Calculated properties

Compound & Space group & Case & Functional & Result \\
\hline
Ba5Mg4Eu4 & I4/m & - & PBE+U & maximum spin magnetic moment on a single atom 6.840 μ_B \\
GeHf2O6 & C222 & at 1 GPa & DFT-PBE & average electron effective mass 0.62 m_e \\